DFT results

## non-crystalline Si3N4 functionalized with NH2 at 4.3 groups/nm² and NH at 4.3 groups/nm², O atom (bonded to O, and to Si of the surface) of intact adsorbed O3, adsorbed at an areal density of 0.86/nm²
r²SCAN ΔSCF on r²SCAN+rVV10 geometries results
remark: not checked against measurements; one small patch, and a learned potential made the glass; the surface is metastable, as it has a lower form; at best metastable, as a reacted form is lower
initial-state part of the O 1s shift (relative to O bonded to O in gaseous O3): -3.00 eV

## HfO2/SiO2 bilayer on (110) silicon, O atom (bonded to 2 Si at 1.61 to 1.67 Å with an angle of 139°; 3.3 Å from the defect's centre; 0.7 Å into the amorphous SiO2 from the Si/SiO2 interface at the channel's upper face) at a Si dangling bond (backed by three Si, a centre of the Pb family) (charge 0; spin moment 1 μB; 0.8 Å into the Si from the Si/SiO2 interface at the channel's upper face) in a stack
PBEsol ΔSCF on HSE06 geometries results
remark: atoms' shifts narrowly missed their lab check; one small model of the interface
initial-state part of the O 1s shift (relative to the same atom without the defect): 0.00 eV
final-state (screening) part of the O 1s shift (relative to the same atom without the defect): -0.02 eV

## a-HfO2 functionalized with OH at 6.7 groups/nm², O atom (bonded to O and 2 Hf of the surface) of adsorbed atomic O, adsorbed at an areal density of 0.84/nm²
r²SCAN ΔSCF on r²SCAN+rVV10 geometries results
remark: not checked against measurements; one small patch, and a learned potential made the glass; a bond of the surface opens
initial-state part of the O 1s shift (relative to O bonded to 2 H in gaseous H2O): 0.57 eV

## clean α-Al2O3(0001), O atom (bonded to H and O, and to Al of the surface) of intact adsorbed H2O2, adsorbed at an areal density of 0.73/nm²
r²SCAN ΔSCF on r²SCAN+rVV10 geometries results
remark: not checked against measurements
initial-state part of the O 1s shift (relative to O bonded to H and O in gaseous H2O2): 1.82 eV

## H-covered Ru(0001) (θ = 1 ML, fcc sites), O atom (in C9H24NO3Si, which has no bond to the surface; bonded to C and Si; one of 3 alike) of reacted (3-aminopropyl)triethoxysilane (turned into C9H24NO3Si (with H from the slab, with no bond to the surface)), adsorbed at an areal density of 0.63/nm²
r²SCAN ΔSCF on r²SCAN+rVV10 geometries results
remark: not checked against measurements; other products may be lower
initial-state part of the O 1s shift (relative to O bonded to C and Si in gaseous APTES, after adding the adsorbate-free surface's work function): 1.88 eV

## amorphous HfO2 on amorphous SiO2, O atom (bonded to 1 Si at 1.61 Å and 1 Ti at 1.88 Å with an angle of 140°; bonded to the added Ti; 0.2 Å into the amorphous SiO2 from the interface) at Ti on Hf's site (charge -1; spin moment 1 μB; at the interface) in a stack
PBEsol ΔSCF on HSE06 geometries results
remark: atoms' shifts narrowly missed their lab check; one small model of the interface; includes a wider rearrangement of the stack; includes this model's interface dipole
initial-state part of the O 1s shift (relative to the mean line inside the amorphous HfO2 without the defect): 0.00 eV
final-state (screening) part of the O 1s shift (relative to the mean line inside the amorphous HfO2 without the defect): 0.51 eV

## bare (100) face of MgO, surface O atom (bonded to 5 Mg, and to O of the adsorbate; 0.1 Å below the adsorbate-free surface's top heavy atom) beside adsorbed atomic O, adsorbed at an areal density of 0.71/nm²
r²SCAN ΔSCF on r²SCAN+rVV10 geometries results
initial-state part of the O 1s shift (relative to the substrate's own line): 2.20 eV

## α-cristobalite SiO2(101) surface with 4.9 single silanol groups per nm², O atom (bonded to O and Si of the surface) of reacted atomic O (turned into HO2 (with OH from the slab, on Si)), adsorbed at an areal density of 0.61/nm²
r²SCAN ΔSCF on r²SCAN+rVV10 geometries results
remark: its lab check passed, but had no case like this; other products may be lower
initial-state part of the O 1s shift (relative to the substrate's own line): 1.22 eV

## a-InGaZnO4 functionalized with OH at 6.9 groups/nm², O atom (bonded to O and Ga of the surface) of adsorbed atomic O, adsorbed at an areal density of 0.86/nm²
r²SCAN ΔSCF on r²SCAN+rVV10 geometries results
remark: its lab check passed, but had no case like this; one small patch, and a learned potential made the glass; the surface is metastable, as it has a lower form; a bond of the surface opens
initial-state part of the O 1s shift (relative to the substrate's own line): 0.99 eV

## clean (0001) surface of hexagonal La2O3, surface O atom (bonded to 2 La, and to Hf of the adsorbate; 1.1 Å above the adsorbate-free surface's top heavy atom) beside the adsorbed product of the step Hf(NMe2)4 → Hf(NMe2)3* + NMe2*, adsorbed at an areal density of 0.83/nm²
r²SCAN ΔSCF on r²SCAN+rVV10 geometries results
remark: its lab check passed, but had no case like this; the substrate's O line converged slowly; the product may have lower forms
initial-state part of the O 1s shift (relative to the substrate's own line): -0.06 eV